Relaxed structures from a DFT study of Mg on In's site at the P core of the 90° Shockley partial in InP (F-43m)

They can include metastable forms and reference structures, such as a clean host or a free molecule. Learned potentials proposed many of the starting structures, and made any amorphous part.

The defect in the dipole's cell (In287MgP288, charge +1), relaxed in r2SCAN:
576
Lattice="20.4103 -20.5032 0.021 22.9027 20.5032 -0.0398 0 0 16.707" pbc="T T T"
P 11.417 -10.674 0.017
P 21.136 -7.264 0.001
P 28.306 -7.259 0.002
In 8.956 -6.38 0.008
In 23.546 -6.399 0
In 30.706 -6.413 0.026
P 30.788 -3.859 0.017
P 37.687 -3.924 0.002
P 8.867 -3.811 0.004
P 23.688 -3.839 -0.006
In 18.924 -2.995 -0.002
In 26.098 -2.957 -0.007
P 19.317 -0.453 0.003
In 1.11 0.428 -0.002
In 8.26 0.434 0.015
P 36.879 2.941 -0.002
P 22.061 2.986 -0.01
In 17.37 3.897 -0.013
In 24.491 3.86 -0.011
P 17.427 6.438 0.002
P 24.597 6.416 -0.006
P 31.884 6.354 0.031
In 34.305 7.241 -0.009
In 19.828 7.279 -0.006
In 27.025 7.255 0.001
P 12.65 9.808 -0.013
P 19.837 9.828 0.003
P 27.054 9.821 -0.008
In 15.044 10.649 0.034
In 22.235 10.689 -0.011
In 29.475 10.674 0.005
P 22.181 13.247 -0.016
P 29.445 13.244 -0.019
In 17.389 14.036 -0.004
In 24.586 14.097 -0.024
In 19.632 17.497 -0.032
P 3.544 -0.449 0.055
In 14.635 0.634 0.134
In 31.901 3.767 0.142
P 15.001 13.192 0.096
In 33.184 -3.025 0.296
P 33.895 -0.577 0.922
In 11.916 0.661 1.595
P 35.992 -0.629 1.715
P 12.73 -3.735 1.949
In 12.664 -6.329 2.036
P 30.125 -0.53 2.012
In 25.381 0.44 1.992
In 40.847 0.446 2.039
P 11.427 3.111 2.005
In 6.764 3.899 2.022
In 9.064 7.302 2.029
In 23.225 17.509 2.046
P 22.853 20.057 2.044
P 17.629 -17.508 2.085
In 20.034 -16.65 2.091
P 19.915 -14.096 2.091
P 27.091 -14.063 2.072
In 15.034 -13.264 2.095
In 22.316 -13.24 2.089
P 15.041 -10.683 2.091
P 22.286 -10.685 2.087
P 29.451 -10.668 2.079
In 31.86 -9.879 2.089
In 10.212 -9.786 2.111
In 17.465 -9.828 2.093
In 24.683 -9.82 2.088
P 17.518 -7.259 2.098
P 24.719 -7.269 2.085
P 31.843 -7.349 2.097
P 10.226 -7.193 2.097
In 19.946 -6.41 2.091
In 27.118 -6.42 2.085
P 27.218 -3.871 2.074
P 5.225 -3.826 2.1
P 20.093 -3.848 2.094
In 36.492 -3.133 2.101
In 15.249 -2.977 2.059
In 22.522 -2.972 2.079
In 29.606 -3.014 2.09
In 7.646 -2.95 2.127
P 15.771 -0.45 2.138
P 22.927 -0.431 2.057
In 4.785 0.434 2.109
In 18.204 0.438 2.098
P 4.409 2.977 2.07
P 18.478 2.984 2.082
P 25.71 2.988 2.061
In 35.513 3.737 2.076
In 28.181 3.807 2.071
In 20.892 3.853 2.08
In 13.803 3.988 2.072
P 35.522 6.334 2.063
P 20.996 6.408 2.085
P 28.245 6.38 2.08
P 13.842 6.505 2.083
In 30.683 7.222 2.127
In 16.255 7.283 2.094
In 23.404 7.275 2.082
P 16.247 9.821 2.115
P 23.434 9.835 2.081
P 30.703 9.81 2.093
In 18.64 10.672 2.093
In 25.847 10.688 2.079
P 18.585 13.221 2.093
P 25.811 13.253 2.068
In 20.97 14.09 2.074
In 28.226 14.111 2.071
P 20.839 16.645 2.056
In 34.217 -6.502 2.228
P 7.269 -0.395 2.206
P 33.08 2.85 2.224
P 34.139 -3.973 2.427
Mg 32.372 0.427 2.693
P 12.213 -0.429 3.924
In 28.859 0.397 3.999
In 37.051 0.424 3.959
In 11.591 -2.947 4.103
P 26.446 -0.441 4.123
P 39.555 -0.433 4.052
In 1.148 0.433 4.146
P 14.912 2.995 4.137
P 36.847 2.973 4.135
In 24.505 3.849 4.149
In 39.28 3.831 4.125
In 10.29 3.986 4.126
P 10.261 6.509 4.125
P 24.444 16.647 4.138
In 19.631 17.534 4.129
P 21.239 -17.52 4.176
In 23.63 -16.653 4.177
P 16.279 -14.108 4.176
P 23.51 -14.104 4.177
In 18.694 -13.252 4.177
In 25.898 -13.242 4.172
P 11.42 -10.686 4.193
P 18.678 -10.69 4.176
P 25.856 -10.696 4.174
In 28.25 -9.859 4.171
In 13.833 -9.784 4.172
In 21.089 -9.834 4.175
P 21.139 -7.275 4.173
P 28.249 -7.324 4.176
P 13.86 -7.193 4.154
In 30.66 -6.57 4.19
In 16.31 -6.378 4.18
In 23.545 -6.404 4.171
In 9.02 -6.286 4.192
P 30.626 -4.058 4.167
P 37.699 -3.896 4.199
P 16.422 -3.806 4.186
P 23.682 -3.849 4.165
P 9.043 -3.67 4.192
In 3.943 -3.001 4.18
In 18.895 -2.977 4.174
In 26.091 -2.982 4.157
P 3.569 -0.451 4.164
P 19.305 -0.435 4.212
In 14.651 0.446 4.241
In 21.759 0.436 4.162
P 29.378 2.928 4.173
P 22.074 2.984 4.16
P 7.912 3.126 4.153
In 17.319 3.848 4.174
P 31.883 6.338 4.238
P 17.405 6.4 4.183
P 24.612 6.413 4.162
In 34.309 7.225 4.156
In 12.661 7.319 4.175
In 19.808 7.256 4.174
In 27.038 7.265 4.163
P 12.643 9.847 4.177
P 19.828 9.81 4.177
P 27.076 9.838 4.162
In 15.054 10.634 4.211
In 22.226 10.678 4.169
In 29.498 10.71 4.172
P 22.176 13.236 4.161
P 29.499 13.297 4.156
In 17.392 14.056 4.187
In 24.578 14.089 4.154
In 8.256 0.62 4.337
In 31.893 3.746 4.283
P 15.024 13.167 4.262
In 32.895 -3.064 4.513
P 32.207 -0.6 5.153
In 10.948 0.637 5.838
P 30.132 -0.641 5.968
P 36.114 -0.495 6.128
In 40.818 0.432 6.136
In 29.569 -3.129 6.247
P 22.93 -0.437 6.245
In 25.352 0.455 6.231
P 25.691 2.999 6.246
P 11.428 3.093 6.205
In 20.896 3.844 6.249
In 28.147 3.834 6.228
P 13.835 6.438 6.247
P 35.557 6.394 6.248
In 9.065 7.3 6.23
In 23.408 7.266 6.249
P 25.804 13.239 6.241
In 20.972 14.098 6.245
In 28.218 14.092 6.24
P 20.835 16.656 6.219
In 23.222 17.521 6.222
P 22.862 20.072 6.185
P 17.606 -17.518 6.255
In 20.02 -16.663 6.261
P 19.905 -14.106 6.268
P 27.089 -14.059 6.273
In 15.068 -13.235 6.264
In 22.308 -13.25 6.267
P 15.053 -10.664 6.255
P 22.277 -10.693 6.267
P 29.451 -10.666 6.263
In 31.855 -9.858 6.292
In 10.215 -9.79 6.28
In 17.477 -9.822 6.261
In 24.674 -9.828 6.26
P 17.528 -7.259 6.254
P 24.703 -7.278 6.263
P 31.845 -7.326 6.301
P 10.228 -7.197 6.279
In 19.953 -6.408 6.259
In 27.104 -6.446 6.265
In 12.666 -6.326 6.264
P 20.099 -3.85 6.251
P 27.175 -3.899 6.263
P 5.208 -3.849 6.262
P 12.735 -3.728 6.268
In 7.625 -2.972 6.268
In 22.527 -2.977 6.253
In 36.498 -3.039 6.27
In 15.243 -2.928 6.298
P 7.069 -0.449 6.319
In 4.662 0.439 6.269
In 18.106 0.437 6.304
P 4.396 2.988 6.25
P 18.481 2.978 6.258
In 35.635 3.827 6.271
In 6.757 3.904 6.278
In 13.845 3.895 6.251
P 21 6.403 6.258
P 28.234 6.4 6.258
In 30.667 7.247 6.298
In 16.237 7.266 6.275
P 16.242 9.808 6.298
P 23.434 9.827 6.254
P 30.699 9.826 6.267
In 18.638 10.658 6.265
In 25.847 10.675 6.25
P 18.593 13.206 6.264
In 34.237 -6.514 6.368
P 15.633 -0.383 6.415
P 33.223 2.927 6.425
P 34.184 -3.979 6.481
In 33.814 0.432 6.829
P 10.531 -0.475 8.097
In 29.122 0.42 8.187
In 37.359 0.401 8.157
P 21.227 -17.524 8.35
In 25.892 -13.194 8.349
P 25.875 -10.649 8.349
In 28.275 -9.804 8.348
P 13.893 -7.24 8.327
In 16.333 -6.407 8.347
P 37.691 -3.923 8.348
P 16.48 -3.848 8.341
P 23.686 -3.837 8.348
In 11.276 -2.958 8.271
In 18.928 -2.99 8.347
In 26.095 -2.957 8.344
P 19.353 -0.454 8.332
P 39.754 -0.452 8.274
P 26.621 -0.43 8.26
In 1.132 0.427 8.336
In 21.764 0.441 8.322
P 36.884 2.934 8.343
P 7.934 2.999 8.34
P 22.073 2.988 8.339
P 29.389 2.965 8.31
P 15.011 3.109 8.346
In 39.294 3.846 8.32
In 10.283 3.934 8.321
In 24.498 3.861 8.334
P 24.6 6.417 8.344
P 10.256 6.467 8.311
In 34.306 7.233 8.341
In 12.659 7.275 8.338
In 19.84 7.291 8.349
In 27.026 7.253 8.348
P 12.65 9.808 8.343
P 27.053 9.818 8.345
In 22.24 10.696 8.342
P 29.438 13.235 8.338
P 22.184 13.254 8.335
In 17.392 14.036 8.348
In 24.589 14.101 8.33
P 24.459 16.66 8.311
In 19.637 17.495 8.317
In 23.616 -16.654 8.359
P 16.282 -14.096 8.358
P 23.514 -14.098 8.354
In 18.699 -13.243 8.358
P 11.416 -10.681 8.374
P 18.675 -10.68 8.356
In 13.84 -9.816 8.35
In 21.088 -9.825 8.355
P 21.135 -7.264 8.354
P 28.303 -7.256 8.355
In 8.948 -6.397 8.372
In 23.545 -6.397 8.353
In 30.705 -6.419 8.379
P 30.782 -3.86 8.368
P 8.854 -3.834 8.376
In 3.965 -2.988 8.359
P 3.579 -0.44 8.393
In 8.167 0.44 8.436
In 17.389 3.914 8.352
P 31.881 6.35 8.388
P 17.444 6.452 8.359
P 19.843 9.838 8.356
In 15.046 10.643 8.388
In 29.472 10.667 8.358
P 15.006 13.185 8.443
In 31.871 3.766 8.453
In 33.189 -3.082 8.641
In 14.547 0.601 8.55
P 33.94 -0.616 9.27
In 12.062 0.605 9.822
P 36.018 -0.629 10.095
P 12.756 -3.735 10.288
In 25.382 0.445 10.345
P 17.634 -17.509 10.438
In 20.04 -16.65 10.444
P 19.917 -14.096 10.443
P 27.082 -14.051 10.424
In 15.027 -13.279 10.448
In 22.319 -13.239 10.443
P 15.036 -10.695 10.444
P 22.287 -10.683 10.44
P 29.448 -10.662 10.433
In 31.859 -9.881 10.444
In 17.461 -9.833 10.446
In 24.684 -9.816 10.441
P 17.516 -7.263 10.449
P 24.72 -7.262 10.439
In 19.943 -6.409 10.444
In 27.12 -6.412 10.439
In 12.671 -6.321 10.384
P 27.223 -3.857 10.43
P 20.092 -3.846 10.447
In 22.521 -2.969 10.434
In 15.28 -2.938 10.408
P 30.041 -0.494 10.366
P 22.934 -0.428 10.409
In 18.281 0.432 10.448
In 40.866 0.446 10.382
P 4.389 2.976 10.424
P 11.43 3.042 10.379
P 18.513 2.985 10.435
P 25.706 2.992 10.416
In 35.541 3.707 10.43
In 28.17 3.814 10.425
In 6.738 3.912 10.4
In 20.91 3.859 10.434
In 13.789 3.959 10.402
P 35.507 6.308 10.419
P 21.008 6.414 10.437
P 28.242 6.384 10.434
P 13.845 6.486 10.438
In 9.058 7.308 10.39
In 16.252 7.279 10.447
In 23.412 7.279 10.435
P 23.437 9.839 10.434
P 30.704 9.81 10.447
In 18.64 10.672 10.446
In 25.849 10.689 10.433
P 18.587 13.221 10.446
P 25.811 13.253 10.423
In 20.973 14.09 10.428
In 28.225 14.113 10.428
P 20.842 16.645 10.407
In 23.227 17.51 10.399
P 22.873 20.06 10.388
In 10.213 -9.785 10.467
P 31.845 -7.35 10.45
P 10.232 -7.193 10.455
P 5.221 -3.826 10.458
In 36.515 -3.142 10.457
In 29.625 -3.034 10.452
In 7.64 -2.936 10.496
P 15.907 -0.448 10.457
In 4.776 0.433 10.488
In 30.678 7.224 10.482
P 16.247 9.818 10.47
In 34.227 -6.527 10.58
P 7.228 -0.394 10.622
P 33.03 2.879 10.601
P 34.164 -3.995 10.768
In 32.35 0.409 11.014
P 12.335 -0.438 12.191
In 37.094 0.425 12.339
In 11.633 -2.902 12.438
P 39.583 -0.435 12.401
In 28.829 0.422 12.408
P 21.233 -17.521 12.534
In 23.624 -16.656 12.539
P 16.279 -14.108 12.531
P 23.509 -14.105 12.533
In 18.697 -13.251 12.53
In 25.897 -13.239 12.529
P 11.42 -10.692 12.546
P 18.678 -10.689 12.53
P 25.855 -10.692 12.529
In 28.248 -9.854 12.525
In 13.832 -9.785 12.524
In 21.09 -9.832 12.529
P 21.139 -7.272 12.528
P 28.248 -7.319 12.53
P 13.861 -7.196 12.504
In 30.662 -6.58 12.545
In 16.31 -6.378 12.533
In 23.545 -6.401 12.527
In 9.027 -6.259 12.542
P 30.639 -4.062 12.526
P 16.427 -3.809 12.539
P 23.682 -3.845 12.521
P 9.065 -3.646 12.547
In 3.937 -2.998 12.536
In 18.897 -2.974 12.53
In 26.092 -2.982 12.519
P 3.559 -0.45 12.539
P 26.434 -0.436 12.487
In 1.146 0.433 12.508
In 14.72 0.412 12.521
In 21.789 0.439 12.528
P 29.357 2.943 12.539
P 14.931 2.978 12.466
P 22.084 2.989 12.52
P 36.856 2.968 12.498
P 7.877 3.105 12.497
In 17.32 3.846 12.508
In 39.291 3.833 12.48
In 24.51 3.855 12.51
In 10.254 3.967 12.46
P 17.412 6.399 12.532
P 24.615 6.418 12.518
P 10.257 6.499 12.472
In 34.308 7.22 12.516
In 12.654 7.312 12.518
In 19.811 7.257 12.523
In 27.039 7.269 12.521
P 12.643 9.842 12.529
P 19.829 9.81 12.53
P 27.079 9.842 12.517
In 22.226 10.679 12.523
In 29.501 10.719 12.525
P 22.175 13.236 12.516
P 29.507 13.304 12.508
In 17.396 14.051 12.542
In 24.577 14.088 12.509
P 24.44 16.645 12.493
In 19.639 17.528 12.485
P 37.706 -3.901 12.56
P 19.353 -0.44 12.577
P 31.878 6.342 12.594
In 15.054 10.629 12.566
P 15.027 13.163 12.622
In 8.351 0.591 12.735
In 31.858 3.758 12.695
In 32.926 -3.116 12.852
P 32.25 -0.631 13.49
In 10.862 0.622 13.947
P 30.173 -0.626 14.32
P 36.13 -0.498 14.477
In 40.822 0.433 14.497
P 11.43 3.056 14.516
In 13.808 3.894 14.536
P 22.858 20.07 14.544
P 17.606 -17.517 14.614
In 20.019 -16.661 14.62
P 19.906 -14.104 14.622
P 27.087 -14.059 14.629
In 15.069 -13.233 14.621
In 22.31 -13.249 14.622
P 15.052 -10.662 14.61
P 22.279 -10.691 14.621
P 29.451 -10.665 14.614
In 31.855 -9.859 14.642
In 10.214 -9.784 14.631
In 17.477 -9.821 14.616
In 24.676 -9.826 14.616
P 17.527 -7.258 14.609
P 24.708 -7.274 14.618
P 10.229 -7.192 14.626
In 19.952 -6.408 14.615
In 27.11 -6.439 14.622
In 12.667 -6.324 14.612
P 5.206 -3.853 14.612
P 27.19 -3.89 14.618
P 20.097 -3.85 14.61
P 12.736 -3.733 14.616
In 29.589 -3.12 14.606
In 22.525 -2.977 14.612
In 36.5 -3.041 14.63
In 7.614 -2.945 14.609
In 15.238 -2.947 14.648
P 22.929 -0.437 14.622
In 18.134 0.436 14.646
In 25.347 0.458 14.607
P 4.391 2.983 14.612
P 18.475 2.979 14.605
P 25.688 3.001 14.61
In 20.893 3.845 14.603
In 28.141 3.837 14.613
In 35.635 3.828 14.632
In 6.753 3.901 14.605
P 13.837 6.436 14.589
P 20.997 6.403 14.611
P 28.233 6.403 14.617
P 35.557 6.394 14.605
In 9.063 7.301 14.57
In 16.236 7.264 14.618
In 23.407 7.266 14.605
P 23.433 9.826 14.608
P 30.698 9.832 14.62
In 18.637 10.656 14.619
In 25.847 10.675 14.605
P 18.593 13.203 14.621
P 25.804 13.237 14.595
In 20.971 14.095 14.601
In 28.217 14.093 14.59
P 20.834 16.653 14.579
In 23.22 17.519 14.579
P 31.846 -7.327 14.656
In 34.236 -6.511 14.725
P 7.035 -0.443 14.687
P 15.656 -0.4 14.737
In 4.653 0.43 14.657
In 30.665 7.254 14.66
P 16.242 9.807 14.654
P 33.221 2.926 14.785
P 34.184 -3.976 14.852
In 33.844 0.441 15.208
P 10.705 -0.421 16.372
In 37.359 0.407 16.516
In 11.291 -2.935 16.618
P 39.752 -0.451 16.629
P 26.628 -0.433 16.615
In 29.139 0.407 16.608
In 10.287 3.939 16.595
P 21.228 -17.521 16.71
In 23.619 -16.654 16.714
P 16.284 -14.092 16.713
P 23.515 -14.098 16.711
In 18.7 -13.241 16.712
In 25.895 -13.199 16.703
P 18.676 -10.678 16.71
P 25.877 -10.653 16.706
In 13.84 -9.81 16.705
In 21.089 -9.825 16.708
In 28.277 -9.806 16.701
P 13.889 -7.233 16.682
In 16.331 -6.409 16.704
P 16.472 -3.847 16.701
In 3.963 -2.991 16.707
In 21.742 0.44 16.692
P 7.95 2.991 16.67
P 29.408 2.96 16.669
P 14.949 3.137 16.682
In 39.286 3.849 16.675
P 10.259 6.47 16.653
In 12.661 7.276 16.675
P 24.457 16.655 16.666
